First-principles data

- PbGe2SeTe2 (Cm): PET-OMat-S (machine-learned potential) (remark: without LO-TO splitting) highest zone-center phonon frequency 169 cm-1